DFT results

optB88-vdW//r2SCAN+rVV10 gives the reaction O-H* + GaMe3 → O-GaMe2* + CH4 (GaMe3 = trimethylgallium) at a full inhibitor layer of butanethiol (bound by BuSH + OH* → C4H9S* + H2O; 3.3 per nm²) on a-HfO$_{2}$ (6.7 OH/nm²) (A = 1.19 nm² per cell) (remark: not checked against measurements; one patch of a glass that a learned potential made) a transition-state energy relative to the separated reactants of 0.22 eV, an energy barrier with respect to the adsorbed state of 1.25 eV, a transition-state energy difference between the inhibited and uninhibited surfaces (inhibited − uninhibited, each at its best site) of 0.74 eV, a reaction energy from the separated reactants to the adsorbed products of -1.06 eV and a reaction energy from the separated reactants to the separated products of -0.77 eV.